Relaxed structures from a DFT study of Al(CH3)3 adsorbed on Al-terminated γ-TiAl(110) precovered with 17.5 F per nm²

They can include metastable forms and reference structures, such as a clean host or a free molecule. Learned potentials proposed many of the starting structures, and made any amorphous part.

A slab (Al49C3F24H9Ti36), relaxed in rev-vdW-DF2 with the first 48 atoms held:
121
Lattice="12.1905 0 0 -4.0635 11.2331 0 0 0 27.5" pbc="T T F"
Al 0 1.404 6
Al 4.064 1.404 6
Al 8.127 1.404 6
Al 0 4.212 6
Al 4.064 4.212 6
Al 8.127 4.212 6
Al 0 7.021 6
Al 4.064 7.021 6
Al 8.127 7.021 6
Al 0 9.829 6
Al 4.064 9.829 6
Al 8.127 9.829 6
Ti 2.032 0 7.404
Ti 6.095 0 7.404
Ti 10.159 0 7.404
Ti 2.032 2.808 7.404
Ti 6.095 2.808 7.404
Ti 10.159 2.808 7.404
Ti -2.032 5.617 7.404
Ti 2.032 5.617 7.404
Ti 6.095 5.617 7.404
Ti -2.032 8.425 7.404
Ti 2.032 8.425 7.404
Ti 6.095 8.425 7.404
Al 0 1.404 8.808
Al 4.064 1.404 8.808
Al 8.127 1.404 8.808
Al 0 4.212 8.808
Al 4.064 4.212 8.808
Al 8.127 4.212 8.808
Al 0 7.021 8.808
Al 4.064 7.021 8.808
Al 8.127 7.021 8.808
Al 0 9.829 8.808
Al 4.064 9.829 8.808
Al 8.127 9.829 8.808
Ti 2.032 0 10.212
Ti 6.095 0 10.212
Ti 10.159 0 10.212
Ti 2.032 2.808 10.212
Ti 6.095 2.808 10.212
Ti 10.159 2.808 10.212
Ti -2.032 5.617 10.212
Ti 2.032 5.617 10.212
Ti 6.095 5.617 10.212
Ti -2.032 8.425 10.212
Ti 2.032 8.425 10.212
Ti 6.095 8.425 10.212
Al 0.001 1.403 11.62
Al 4.061 1.361 11.632
Al 4.058 4.229 11.587
Al 8.083 4.184 11.629
Al 4.111 7.026 11.583
Al 8.094 7.006 11.6
Al 4.103 9.835 11.608
Al 8.089 9.839 11.585
Al 8.171 1.44 11.666
Al 0 4.246 11.652
Al -0.003 7.026 11.681
Al -0.001 9.805 11.671
Ti 2.043 2.808 12.841
Ti 10.078 5.626 12.907
Ti 2.148 5.652 12.923
Ti -2.191 8.443 12.938
Ti 2.18 8.38 12.941
Ti -2.108 11.197 12.928
Ti 2.106 11.207 12.877
Ti 5.875 2.879 13.045
Ti 6.137 8.423 13.041
Ti 10.382 2.776 13.127
Ti 6.087 5.637 13.054
Ti 6.061 11.217 13.061
F 9.419 4.334 14.427
Al -0.11 7.037 14.415
Al 0.116 9.847 14.419
F 6.594 1.273 14.504
F 2.194 1.43 14.53
F 1.894 4.201 14.514
F -1.947 7.013 14.584
F 2.64 7.007 14.59
F -2.6 9.832 14.581
F 1.953 9.823 14.565
Al 8.434 1.23 14.746
Al 4.003 1.602 14.685
Al 0.072 4.022 14.726
Al 7.631 4.271 15.084
Al 4.464 6.974 15.12
Al 7.759 9.87 15.114
Al 4.868 4.069 15.291
Al 7.231 7.044 15.263
Al 4.999 9.879 15.272
Al 11.309 1.631 15.477
F 4.1 0.014 15.615
F 0.05 5.655 15.598
F -0.015 8.449 15.615
F 8.205 2.697 15.776
F 0.15 0.2 15.912
F 3.938 5.438 16.022
F 8.241 8.342 16.027
F 3.993 8.55 15.972
F 3.913 2.714 16.143
F 0.322 2.901 16.14
F 8.165 5.714 16.068
F 4.053 11.213 16.064
F 6.25 4.071 16.422
F 5.877 7.007 16.441
F 6.346 9.894 16.446
F 10.331 1.592 16.915
H 10.106 4.555 17.301
C 10.478 4.269 18.302
H -0.636 4.505 18.328
H 7.503 2.428 18.463
Al 10.104 2.364 18.752
H 8.044 0.786 18.881
H 9.984 4.958 19.008
C 8.221 1.858 19.076
H 0.337 1.526 19.176
H 11.362 0.253 19.602
C 11.543 1.341 19.638
H 7.94 2.031 20.129
H -0.545 1.606 20.703

A slab (Al49C3F24H9Ti36), relaxed in rev-vdW-DF2 with the first 48 atoms held:
121
Lattice="12.1905 0 0 -4.0635 11.2331 0 0 0 27.5" pbc="T T F"
Al 0 1.404 6
Al 4.064 1.404 6
Al 8.127 1.404 6
Al 0 4.212 6
Al 4.064 4.212 6
Al 8.127 4.212 6
Al 0 7.021 6
Al 4.064 7.021 6
Al 8.127 7.021 6
Al 0 9.829 6
Al 4.064 9.829 6
Al 8.127 9.829 6
Ti 2.032 0 7.404
Ti 6.095 0 7.404
Ti 10.159 0 7.404
Ti 2.032 2.808 7.404
Ti 6.095 2.808 7.404
Ti 10.159 2.808 7.404
Ti -2.032 5.617 7.404
Ti 2.032 5.617 7.404
Ti 6.095 5.617 7.404
Ti -2.032 8.425 7.404
Ti 2.032 8.425 7.404
Ti 6.095 8.425 7.404
Al 0 1.404 8.808
Al 4.064 1.404 8.808
Al 8.127 1.404 8.808
Al 0 4.212 8.808
Al 4.064 4.212 8.808
Al 8.127 4.212 8.808
Al 0 7.021 8.808
Al 4.064 7.021 8.808
Al 8.127 7.021 8.808
Al 0 9.829 8.808
Al 4.064 9.829 8.808
Al 8.127 9.829 8.808
Ti 2.032 0 10.212
Ti 6.095 0 10.212
Ti 10.159 0 10.212
Ti 2.032 2.808 10.212
Ti 6.095 2.808 10.212
Ti 10.159 2.808 10.212
Ti -2.032 5.617 10.212
Ti 2.032 5.617 10.212
Ti 6.095 5.617 10.212
Ti -2.032 8.425 10.212
Ti 2.032 8.425 10.212
Ti 6.095 8.425 10.212
Al 0.032 1.384 11.625
Al 4.052 1.389 11.564
Al 0.041 4.242 11.639
Al 4.061 4.212 11.568
Al 8.097 4.191 11.631
Al 4.098 7.049 11.595
Al 8.113 6.999 11.629
Al -0.022 9.806 11.649
Al 8.116 9.833 11.598
Al 8.131 1.431 11.68
Al -0.005 6.996 11.661
Al 4.064 9.851 11.65
Ti 6.01 0.053 12.934
Ti 2.079 2.757 12.87
Ti 2.161 5.617 12.899
Ti 10.131 5.586 12.933
Ti -2.118 8.422 12.92
Ti -2.017 11.216 12.919
Ti 6.114 11.226 12.905
Ti 5.965 2.817 12.967
Ti 6.029 5.592 13.007
Ti 1.994 8.398 12.984
Ti 6.142 8.441 13.045
Ti 10.52 2.835 13.155
F 9.383 4.197 14.434
F 2.475 1.396 14.484
F 1.962 4.188 14.512
F 2.671 6.959 14.529
F -2.549 9.84 14.518
F 10.1 1.237 14.633
F -1.819 7.021 14.583
Al 0.008 7.188 14.587
Al 0.164 4.062 14.788
Al 0.659 9.794 14.816
Al 4.327 1.331 15.007
Al 7.614 4.198 15.026
Al 7.784 9.848 14.994
Al 4.481 6.999 15.095
Al 4.946 9.793 15.142
Al 7.075 1.203 15.15
Al 4.874 4.178 15.21
Al 7.233 7.124 15.209
F 0.2 5.701 15.617
F 0.117 0.302 15.683
Al 11.44 1.86 15.756
F 8.075 2.579 15.769
F -0.272 10.999 15.842
F 8.157 5.734 15.887
F 0.017 8.414 15.948
F 4.018 11.151 15.909
F 3.885 2.846 15.952
F 3.954 5.5 16.043
F 8.255 8.399 16.034
F 3.953 8.532 15.999
F 0.536 3.01 16.326
F 6.327 10.039 16.279
F 5.772 1.237 16.358
F 6.243 4.154 16.373
F 5.915 7.046 16.416
H 10.167 4.627 16.998
F 10.508 1.727 17.178
C 10.357 4.573 18.087
H -0.796 4.911 18.245
H 7.428 2.73 18.47
H 9.698 5.338 18.534
H 8.038 1.097 18.817
Al 10.03 2.758 18.847
C 8.158 2.165 19.071
H 0.244 2.187 19.648
C 11.416 2.032 20.044
H 7.841 2.264 20.123
H 11.295 0.952 20.227
H -0.798 2.521 21.033

A slab (Al49C3F24H9Ti36), relaxed in rev-vdW-DF2 with the first 48 atoms held:
121
Lattice="12.1905 0 0 -4.0635 11.2331 0 0 0 27.5" pbc="T T F"
Al 0 1.404 6
Al 4.064 1.404 6
Al 8.127 1.404 6
Al 0 4.212 6
Al 4.064 4.212 6
Al 8.127 4.212 6
Al 0 7.021 6
Al 4.064 7.021 6
Al 8.127 7.021 6
Al 0 9.829 6
Al 4.064 9.829 6
Al 8.127 9.829 6
Ti 2.032 0 7.404
Ti 6.095 0 7.404
Ti 10.159 0 7.404
Ti 2.032 2.808 7.404
Ti 6.095 2.808 7.404
Ti 10.159 2.808 7.404
Ti -2.032 5.617 7.404
Ti 2.032 5.617 7.404
Ti 6.095 5.617 7.404
Ti -2.032 8.425 7.404
Ti 2.032 8.425 7.404
Ti 6.095 8.425 7.404
Al 0 1.404 8.808
Al 4.064 1.404 8.808
Al 8.127 1.404 8.808
Al 0 4.212 8.808
Al 4.064 4.212 8.808
Al 8.127 4.212 8.808
Al 0 7.021 8.808
Al 4.064 7.021 8.808
Al 8.127 7.021 8.808
Al 0 9.829 8.808
Al 4.064 9.829 8.808
Al 8.127 9.829 8.808
Ti 2.032 0 10.212
Ti 6.095 0 10.212
Ti 10.159 0 10.212
Ti 2.032 2.808 10.212
Ti 6.095 2.808 10.212
Ti 10.159 2.808 10.212
Ti -2.032 5.617 10.212
Ti 2.032 5.617 10.212
Ti 6.095 5.617 10.212
Ti -2.032 8.425 10.212
Ti 2.032 8.425 10.212
Ti 6.095 8.425 10.212
Al 0.005 1.388 11.587
Al 8.171 1.433 11.629
Al 4.063 4.214 11.62
Al 0.002 4.255 11.632
Al 4.101 7.011 11.585
Al 8.087 7.015 11.608
Al 4.097 9.843 11.6
Al 8.08 9.824 11.583
Al 4.064 1.371 11.652
Al 8.082 4.177 11.666
Al 0.001 7.044 11.67
Al 0.004 9.823 11.681
Ti 2.021 2.808 12.841
Ti 10.084 5.643 12.877
Ti 2.108 5.652 12.927
Ti 2.191 8.406 12.938
Ti -2.18 8.469 12.941
Ti -2.148 11.197 12.923
Ti 2.113 11.224 12.907
Ti 10.379 2.737 13.045
Ti 6.054 8.426 13.041
Ti 5.871 2.84 13.127
Ti 6.129 5.632 13.062
Ti 6.104 11.213 13.054
F 6.835 1.282 14.427
Al -0.116 7.002 14.419
Al 0.11 9.812 14.414
F 2.169 1.415 14.513
F 1.87 4.186 14.529
F 9.66 4.343 14.504
F -1.953 7.026 14.565
F 2.6 7.017 14.581
F -2.64 9.842 14.59
F 1.947 9.836 14.584
Al 3.991 1.593 14.726
Al 0.06 4.014 14.685
Al 7.819 4.386 14.746
Al 8.623 1.345 15.084
Al 4.431 6.978 15.114
Al 7.726 9.875 15.12
Al 11.386 1.546 15.29
Al 7.191 6.969 15.272
Al 4.959 9.805 15.263
Al 4.945 3.984 15.478
F -0.036 5.602 15.615
F 0.015 8.4 15.615
F -0.05 11.194 15.598
F 8.05 2.918 15.776
F 3.913 5.415 15.912
F 0.126 0.178 16.022
F 8.197 8.299 15.971
F 3.95 8.507 16.026
F 3.74 2.714 16.14
F 0.151 2.901 16.142
F 8.137 5.636 16.064
F 4.025 11.135 16.068
F 10.005 1.545 16.421
F 5.844 6.955 16.446
F 6.313 9.842 16.44
F 5.922 4.021 16.916
H 6.149 1.058 17.296
H 4.698 1.1 18.32
C 5.774 1.34 18.297
H 8.742 3.184 18.471
Al 6.141 3.244 18.752
H 8.2 4.824 18.896
H 6.269 0.65 19.002
C 8.023 3.751 19.086
H 3.714 4.077 19.162
C 4.695 4.262 19.632
H 4.875 5.35 19.601
H 8.302 3.572 20.138
H 4.585 3.993 20.696

A slab (Al49C3F24H9Ti36), relaxed in rev-vdW-DF2 with the first 48 atoms held:
121
Lattice="12.1905 0 0 -4.0635 11.2331 0 0 0 27.5" pbc="T T F"
Al 0 1.404 6
Al 4.064 1.404 6
Al 8.127 1.404 6
Al 0 4.212 6
Al 4.064 4.212 6
Al 8.127 4.212 6
Al 0 7.021 6
Al 4.064 7.021 6
Al 8.127 7.021 6
Al 0 9.829 6
Al 4.064 9.829 6
Al 8.127 9.829 6
Ti 2.032 0 7.404
Ti 6.095 0 7.404
Ti 10.159 0 7.404
Ti 2.032 2.808 7.404
Ti 6.095 2.808 7.404
Ti 10.159 2.808 7.404
Ti -2.032 5.617 7.404
Ti 2.032 5.617 7.404
Ti 6.095 5.617 7.404
Ti -2.032 8.425 7.404
Ti 2.032 8.425 7.404
Ti 6.095 8.425 7.404
Al 0 1.404 8.808
Al 4.064 1.404 8.808
Al 8.127 1.404 8.808
Al 0 4.212 8.808
Al 4.064 4.212 8.808
Al 8.127 4.212 8.808
Al 0 7.021 8.808
Al 4.064 7.021 8.808
Al 8.127 7.021 8.808
Al 0 9.829 8.808
Al 4.064 9.829 8.808
Al 8.127 9.829 8.808
Ti 2.032 0 10.212
Ti 6.095 0 10.212
Ti 10.159 0 10.212
Ti 2.032 2.808 10.212
Ti 6.095 2.808 10.212
Ti 10.159 2.808 10.212
Ti -2.032 5.617 10.212
Ti 2.032 5.617 10.212
Ti 6.095 5.617 10.212
Ti -2.032 8.425 10.212
Ti 2.032 8.425 10.212
Ti 6.095 8.425 10.212
Al 0.004 1.396 11.593
Al 4.058 1.379 11.632
Al 8.18 1.435 11.635
Al -0.001 4.235 11.619
Al 4.062 4.214 11.611
Al 8.079 4.188 11.628
Al 4.093 7.026 11.616
Al 8.098 6.999 11.625
Al 4.101 9.849 11.619
Al 8.098 9.82 11.586
Al -0.004 7.035 11.669
Al -0.003 9.836 11.67
Ti 2.018 2.805 12.84
Ti 6.167 0.029 12.919
Ti 2.086 5.616 12.89
Ti 10.114 5.597 12.92
Ti -2.144 8.449 12.936
Ti 2.129 8.447 12.909
Ti -2.127 11.22 12.917
Ti 6.101 8.426 13.019
Ti 5.904 2.835 13.073
Ti 10.39 2.762 13.088
Ti 6.059 5.618 13.097
Ti 6.136 11.221 13.06
F 9.375 4.262 14.404
Al 0.11 9.858 14.447
F 6.887 1.293 14.461
F 2.221 1.446 14.522
F 1.855 4.189 14.518
Al -0.109 7.024 14.46
F -1.933 7.006 14.576
F 2.382 7.013 14.574
F 1.947 9.846 14.578
F -2.535 9.88 14.578
Al 4.043 1.621 14.704
Al 0.032 4.05 14.707
Al 4.262 6.913 14.768
Al 8.677 1.266 15.123
Al 7.599 4.282 15.105
Al 7.797 9.922 15.08
Al 11.431 1.563 15.313
Al 4.84 4.148 15.29
Al 5.022 9.736 15.251
Al 7.123 7.003 15.407
F 4.064 0.013 15.643
F -0.001 8.443 15.637
F 0.03 5.652 15.661
F 8.276 8.329 15.838
F 8.142 2.782 15.939
F 4.032 8.364 15.887
F 0.207 0.194 16.009
F 3.915 5.555 15.988
F 3.851 2.802 16.111
F 8.219 5.695 16.065
F 4.052 11.036 16.072
F 0.194 2.916 16.16
F 6.193 4.158 16.439
F 6.389 9.829 16.404
F 10.082 1.429 16.465
F 6.145 7.07 16.855
H 8.751 7.203 18.603
H 3.752 8.276 18.635
H 8.192 8.892 18.675
H 4.949 9.596 18.685
H 4.769 5.061 18.943
Al 6.15 7.27 18.882
H 6.498 4.686 19.113
C 8.024 7.881 19.084
C 4.701 8.603 19.095
C 5.715 5.41 19.391
H 8.306 7.926 20.15
H 4.485 8.755 20.166
H 5.587 5.334 20.484

A slab (Al49C3F24H9Ti36), relaxed in rev-vdW-DF2 with the first 48 atoms held:
121
Lattice="12.1905 0 0 -4.0635 11.2331 0 0 0 27.5" pbc="T T F"
Al 0 1.404 6
Al 4.064 1.404 6
Al 8.127 1.404 6
Al 0 4.212 6
Al 4.064 4.212 6
Al 8.127 4.212 6
Al 0 7.021 6
Al 4.064 7.021 6
Al 8.127 7.021 6
Al 0 9.829 6
Al 4.064 9.829 6
Al 8.127 9.829 6
Ti 2.032 0 7.404
Ti 6.095 0 7.404
Ti 10.159 0 7.404
Ti 2.032 2.808 7.404
Ti 6.095 2.808 7.404
Ti 10.159 2.808 7.404
Ti -2.032 5.617 7.404
Ti 2.032 5.617 7.404
Ti 6.095 5.617 7.404
Ti -2.032 8.425 7.404
Ti 2.032 8.425 7.404
Ti 6.095 8.425 7.404
Al 0 1.404 8.808
Al 4.064 1.404 8.808
Al 8.127 1.404 8.808
Al 0 4.212 8.808
Al 4.064 4.212 8.808
Al 8.127 4.212 8.808
Al 0 7.021 8.808
Al 4.064 7.021 8.808
Al 8.127 7.021 8.808
Al 0 9.829 8.808
Al 4.064 9.829 8.808
Al 8.127 9.829 8.808
Ti 2.032 0 10.212
Ti 6.095 0 10.212
Ti 10.159 0 10.212
Ti 2.032 2.808 10.212
Ti 6.095 2.808 10.212
Ti 10.159 2.808 10.212
Ti -2.032 5.617 10.212
Ti 2.032 5.617 10.212
Ti 6.095 5.617 10.212
Ti -2.032 8.425 10.212
Ti 2.032 8.425 10.212
Ti 6.095 8.425 10.212
Al 0.024 4.222 11.525
Al 0.032 1.381 11.579
Al 4.02 1.398 11.647
Al 4.013 4.217 11.592
Al 8.131 4.187 11.643
Al -0.001 7.041 11.564
Al -0.055 9.832 11.603
Al 8.166 9.807 11.575
Al 8.153 1.396 11.736
Al 8.157 6.924 11.658
Al 4.047 7.063 11.683
Al 4.075 9.857 11.664
Ti 1.957 2.901 12.913
Ti 5.953 5.51 12.938
Ti 6.228 8.428 12.911
Ti 5.994 2.78 12.998
Ti 10.327 2.832 12.968
Ti -1.799 5.531 12.983
Ti 1.952 5.688 13.006
Ti -2.121 8.368 13.01
Ti 1.897 8.472 13.003
Ti 6.235 11.146 12.959
Ti 1.892 11.231 13.049
Ti -2.053 11.143 13.092
Al 8.212 4.125 14.256
Al 4.033 9.651 14.287
F 10.677 1.37 14.475
Al 3.47 1.468 14.479
F 6.394 6.934 14.537
F -1.194 4.147 14.592
F 5.402 4.177 14.559
F -1.368 6.874 14.56
Al 8.213 7.136 14.628
F 6.731 9.767 14.561
F 6.423 1.351 14.724
F 1.224 9.956 14.652
Al 0.338 1.262 14.793
Al 3.538 4.184 15.009
Al 3.248 7.067 15.076
Al 0.661 4.175 15.178
Al 0.484 6.982 15.176
Al -3.51 9.772 15.184
Al -0.616 10.05 15.276
F 8.457 5.56 15.456
F 4.015 10.93 15.547
F 4.383 8.393 15.621
F 7.742 3.172 15.716
F 4.075 2.523 15.85
F 4.118 5.723 15.923
F 0.216 2.611 16.004
F -0.157 8.42 16.009
F 12.142 0.019 16.091
F 8.102 8.22 16.084
Al 7.713 1.397 16.21
F 0.06 5.561 16.231
F 2.187 4.147 16.278
F 2.011 7.266 16.359
F -2.114 9.825 16.382
F 9.278 1.516 16.817
F 0.097 10.927 16.752
H 5.52 1.619 17.364
H 6.434 0.003 17.684
C 6.433 1.107 17.7
H 3.149 2.277 18.399
Al 4.475 0.062 18.491
H 6.824 1.498 18.645
H 1.559 9 18.725
C 3.255 1.444 19.111
H 2.249 1.018 19.264
C 0.959 9.652 19.381
H 0.076 9.069 19.691
H 3.571 1.87 20.076
H 1.55 9.845 20.289

A slab (Al49C3F24H9Ti36), relaxed in rev-vdW-DF2 with the first 48 atoms held:
121
Lattice="12.1905 0 0 -4.0635 11.2331 0 0 0 27.5" pbc="T T F"
Al 0 1.404 6
Al 4.064 1.404 6
Al 8.127 1.404 6
Al 0 4.212 6
Al 4.064 4.212 6
Al 8.127 4.212 6
Al 0 7.021 6
Al 4.064 7.021 6
Al 8.127 7.021 6
Al 0 9.829 6
Al 4.064 9.829 6
Al 8.127 9.829 6
Ti 2.032 0 7.404
Ti 6.095 0 7.404
Ti 10.159 0 7.404
Ti 2.032 2.808 7.404
Ti 6.095 2.808 7.404
Ti 10.159 2.808 7.404
Ti -2.032 5.617 7.404
Ti 2.032 5.617 7.404
Ti 6.095 5.617 7.404
Ti -2.032 8.425 7.404
Ti 2.032 8.425 7.404
Ti 6.095 8.425 7.404
Al 0 1.404 8.808
Al 4.064 1.404 8.808
Al 8.127 1.404 8.808
Al 0 4.212 8.808
Al 4.064 4.212 8.808
Al 8.127 4.212 8.808
Al 0 7.021 8.808
Al 4.064 7.021 8.808
Al 8.127 7.021 8.808
Al 0 9.829 8.808
Al 4.064 9.829 8.808
Al 8.127 9.829 8.808
Ti 2.032 0 10.212
Ti 6.095 0 10.212
Ti 10.159 0 10.212
Ti 2.032 2.808 10.212
Ti 6.095 2.808 10.212
Ti 10.159 2.808 10.212
Ti -2.032 5.617 10.212
Ti 2.032 5.617 10.212
Ti 6.095 5.617 10.212
Ti -2.032 8.425 10.212
Ti 2.032 8.425 10.212
Ti 6.095 8.425 10.212
Al 0 1.399 11.609
Al 4.064 1.365 11.643
Al 8.172 1.436 11.641
Al 4.063 4.214 11.607
Al 8.082 4.182 11.622
Al 0.003 4.25 11.639
Al 4.105 7.02 11.585
Al 8.095 7.005 11.598
Al 4.099 9.842 11.608
Al 8.085 9.836 11.587
Al -0.003 7.036 11.679
Al 0.006 9.818 11.687
Ti 2.031 2.81 12.843
Ti 6.199 0.007 12.93
Ti 2.13 5.649 12.924
Ti 10.072 5.617 12.906
Ti -2.186 8.45 12.935
Ti 2.181 8.402 12.944
Ti -2.127 11.205 12.924
Ti 6.12 8.415 13.006
Ti 5.904 2.837 13.071
Ti 10.363 2.779 13.073
Ti 6.092 5.619 13.057
Ti 6.056 11.224 13.099
F 9.403 4.309 14.425
Al -0.123 7.01 14.411
Al 0.126 9.836 14.42
F 6.832 1.276 14.509
F 2.207 1.432 14.525
F 1.858 4.188 14.528
F -1.961 7.014 14.575
F 2.622 7.002 14.573
F 1.96 9.829 14.597
F -2.603 9.85 14.574
Al 4.034 1.58 14.677
Al 0.033 4.033 14.687
Al 8.639 1.267 15.125
Al 7.601 4.31 15.091
Al 4.46 6.941 15.092
Al 7.752 9.898 15.104
Al 7.228 7.032 15.244
Al 4.98 9.86 15.237
Al 11.393 1.558 15.299
Al 4.848 4.059 15.283
F -0.006 5.633 15.624
F -0.023 8.423 15.597
F -0.003 11.219 15.622
F 8.147 2.81 15.91
F 3.994 8.514 15.932
F 0.17 0.189 15.999
F 3.901 5.431 16.004
F 8.237 8.343 15.977
F 3.883 2.712 16.131
F 0.178 2.905 16.143
F 8.187 5.729 16.087
F 3.982 11.105 16.245
F 6.194 4.159 16.435
F 5.874 6.999 16.42
F 6.336 9.845 16.414
F 10.068 1.456 16.475
H 2.053 8.762 17.597
H 0.826 10.034 17.839
H 5.982 1.876 17.933
C 1.747 9.593 18.251
H 7.598 2.273 18.565
Al 3.179 10.913 18.559
C 6.749 1.581 18.667
H 5.192 9.292 18.907
H 5.736 10.983 18.997
H 1.47 9.135 19.217
C 4.912 10.299 19.253
H 6.305 1.774 19.66
H 4.87 10.253 20.355

A slab (Al49C3F24H9Ti36), relaxed in rev-vdW-DF2 with the first 48 atoms held:
121
Lattice="12.1905 0 0 -4.0635 11.2331 0 0 0 27.5" pbc="T T F"
Al 0 1.404 6
Al 4.064 1.404 6
Al 8.127 1.404 6
Al 0 4.212 6
Al 4.064 4.212 6
Al 8.127 4.212 6
Al 0 7.021 6
Al 4.064 7.021 6
Al 8.127 7.021 6
Al 0 9.829 6
Al 4.064 9.829 6
Al 8.127 9.829 6
Ti 2.032 0 7.404
Ti 6.095 0 7.404
Ti 10.159 0 7.404
Ti 2.032 2.808 7.404
Ti 6.095 2.808 7.404
Ti 10.159 2.808 7.404
Ti -2.032 5.617 7.404
Ti 2.032 5.617 7.404
Ti 6.095 5.617 7.404
Ti -2.032 8.425 7.404
Ti 2.032 8.425 7.404
Ti 6.095 8.425 7.404
Al 0 1.404 8.808
Al 4.064 1.404 8.808
Al 8.127 1.404 8.808
Al 0 4.212 8.808
Al 4.064 4.212 8.808
Al 8.127 4.212 8.808
Al 0 7.021 8.808
Al 4.064 7.021 8.808
Al 8.127 7.021 8.808
Al 0 9.829 8.808
Al 4.064 9.829 8.808
Al 8.127 9.829 8.808
Ti 2.032 0 10.212
Ti 6.095 0 10.212
Ti 10.159 0 10.212
Ti 2.032 2.808 10.212
Ti 6.095 2.808 10.212
Ti 10.159 2.808 10.212
Ti -2.032 5.617 10.212
Ti 2.032 5.617 10.212
Ti 6.095 5.617 10.212
Ti -2.032 8.425 10.212
Ti 2.032 8.425 10.212
Ti 6.095 8.425 10.212
Al 0 1.398 11.609
Al 4.064 1.365 11.643
Al 8.172 1.437 11.64
Al 4.063 4.214 11.606
Al 8.082 4.182 11.621
Al 0.003 4.25 11.639
Al 4.105 7.019 11.584
Al 8.094 7.005 11.598
Al 4.099 9.841 11.607
Al 8.085 9.836 11.587
Al -0.003 7.035 11.679
Al 0.007 9.818 11.687
Ti 2.031 2.81 12.843
Ti 6.2 0.006 12.929
Ti 2.131 5.649 12.923
Ti 10.072 5.617 12.905
Ti -2.186 8.449 12.934
Ti 2.183 8.401 12.944
Ti -2.128 11.205 12.923
Ti 6.118 8.415 13.007
Ti 5.905 2.835 13.071
Ti 10.364 2.778 13.073
Ti 6.092 5.618 13.056
Ti 6.057 11.224 13.098
F 9.403 4.308 14.424
Al -0.123 7.009 14.409
Al 0.126 9.835 14.419
F 6.834 1.274 14.509
F 2.207 1.433 14.524
F 1.858 4.188 14.528
F -1.962 7.013 14.575
F 2.621 7.002 14.573
F -2.603 9.849 14.572
F 1.961 9.829 14.596
Al 4.034 1.58 14.675
Al 0.034 4.033 14.686
Al 8.641 1.266 15.125
Al 7.601 4.309 15.09
Al 4.46 6.941 15.092
Al 7.752 9.896 15.102
Al 7.228 7.031 15.244
Al 4.98 9.856 15.238
Al 11.394 1.558 15.298
Al 4.848 4.057 15.283
F -0.006 5.633 15.624
F -0.024 8.422 15.595
F -0.006 11.219 15.618
F 8.149 2.81 15.909
F 3.993 8.512 15.937
F 0.171 0.188 15.996
F 3.902 5.431 16.003
F 8.238 8.342 15.977
F 3.885 2.709 16.132
F 0.18 2.905 16.142
F 8.186 5.728 16.087
F 3.986 11.104 16.245
F 6.193 4.156 16.436
F 5.875 6.998 16.42
F 6.338 9.846 16.412
F 10.07 1.456 16.476
H 1.972 8.841 17.556
H 0.8 10.15 17.861
H 6.118 1.948 17.992
C 1.709 9.66 18.243
H 7.764 2.24 18.605
Al 3.203 10.907 18.567
C 6.876 1.596 18.711
H 5.133 9.177 18.869
H 5.762 10.835 19.01
H 1.431 9.179 19.198
C 4.903 10.187 19.242
H 6.459 1.8 19.713
H 4.852 10.111 20.343

A slab (Al48F24Ti36), relaxed in rev-vdW-DF2 with the first 48 atoms held:
108
Lattice="12.1905 0 0 -4.0635 11.2331 0 0 0 27.5" pbc="T T F"
Al 0 1.404 6
Al 4.064 1.404 6
Al 8.127 1.404 6
Al 0 4.212 6
Al 4.064 4.212 6
Al 8.127 4.212 6
Al 0 7.021 6
Al 4.064 7.021 6
Al 8.127 7.021 6
Al 0 9.829 6
Al 4.064 9.829 6
Al 8.127 9.829 6
Ti 2.032 0 7.404
Ti 6.095 0 7.404
Ti 10.159 0 7.404
Ti 2.032 2.808 7.404
Ti 6.095 2.808 7.404
Ti 10.159 2.808 7.404
Ti -2.032 5.617 7.404
Ti 2.032 5.617 7.404
Ti 6.095 5.617 7.404
Ti -2.032 8.425 7.404
Ti 2.032 8.425 7.404
Ti 6.095 8.425 7.404
Al 0 1.404 8.808
Al 4.064 1.404 8.808
Al 8.127 1.404 8.808
Al 0 4.212 8.808
Al 4.064 4.212 8.808
Al 8.127 4.212 8.808
Al 0 7.021 8.808
Al 4.064 7.021 8.808
Al 8.127 7.021 8.808
Al 0 9.829 8.808
Al 4.064 9.829 8.808
Al 8.127 9.829 8.808
Ti 2.032 0 10.212
Ti 6.095 0 10.212
Ti 10.159 0 10.212
Ti 2.032 2.808 10.212
Ti 6.095 2.808 10.212
Ti 10.159 2.808 10.212
Ti -2.032 5.617 10.212
Ti 2.032 5.617 10.212
Ti 6.095 5.617 10.212
Ti -2.032 8.425 10.212
Ti 2.032 8.425 10.212
Ti 6.095 8.425 10.212
Al 0.031 1.387 11.624
Al 4.053 1.391 11.565
Al 0.036 4.244 11.642
Al 4.065 4.213 11.573
Al 8.1 4.188 11.632
Al 4.101 7.046 11.598
Al 8.113 7.003 11.623
Al 8.117 9.835 11.595
Al 8.131 1.428 11.678
Al -0.009 6.995 11.66
Al -0.024 9.805 11.65
Al 4.065 9.849 11.652
Ti 6.007 0.051 12.934
Ti 2.079 2.76 12.871
Ti 2.159 5.616 12.903
Ti 10.115 5.589 12.931
Ti -2.122 8.43 12.92
Ti -2.02 11.219 12.919
Ti 6.118 11.225 12.909
Ti 5.973 2.816 12.964
Ti 6.049 5.595 13.023
Ti 1.994 8.39 12.983
Ti 6.141 8.441 13.041
Ti 10.51 2.834 13.153
F 2.476 1.396 14.484
F 1.96 4.192 14.518
F 9.398 4.211 14.457
F 2.677 6.954 14.531
F -2.56 9.854 14.523
F 10.107 1.248 14.624
F -1.831 7.024 14.579
Al 0.002 7.172 14.574
Al 0.163 4.027 14.785
Al 0.647 9.786 14.803
Al 4.33 1.323 14.995
Al 7.624 4.215 15.037
Al 7.776 9.861 15.003
Al 7.079 1.209 15.143
Al 4.488 6.994 15.094
Al 4.942 9.79 15.137
Al 4.883 4.181 15.208
Al 7.246 7.09 15.214
F 0.142 5.675 15.617
F 0.092 0.313 15.705
F 8.064 2.588 15.774
F -0.268 10.994 15.845
Al 11.377 1.857 15.851
F 3.895 2.841 15.945
F 0.01 8.398 15.939
F 4.016 11.151 15.9
F 3.957 5.498 16.049
F 8.187 5.723 15.954
F 8.251 8.394 16.02
F 3.957 8.527 16.001
F 0.52 3.019 16.329
F 6.319 10.024 16.283
F 5.783 1.232 16.361
F 6.241 4.156 16.384
F 5.923 7.043 16.419
F 10.444 1.83 17.22
